RPBE predicts that the (100) surface of rock salt zirconium(III) nitride has an adsorption energy of H by RPBE of -0.017 eV.
r2SCAN predicts that Al3CoGd3Si2 (P-62m) has a density of 6.42 g/cm³, an energy above competing phases of 16 meV/atom, a cohesive energy of 4.77 eV/atom and a states at Fermi level of 0.29 per eV per atom.
HSE06 gives Ba2LaSbO6 (R-3) a computed band gap of 5.94 eV.
r2SCAN gives InCu2O4 (I41/a) a volume of 10.3 Å³ per atom.